interstitial H near the interface of nitrided SiO2 on 4H-SiC(11-20), 1.5 Å into the 4H-SiC from interface 2, bonded to 1 N at charge +1, bonded to 2 Si at charge -1 by HSE (remark: one site in one model; its depth differs with its charge; this method missed its lab check) → transition level above valence band of 4H-SiC (+1/-1) 2.08 eV, transition level below conduction band of 4H-SiC (+1/-1) 1.06 eV, transition level above valence band of amorphous SiO2 (+1/-1) 4.67 eV, transition level below conduction band of amorphous SiO2 (+1/-1) 2.80 eV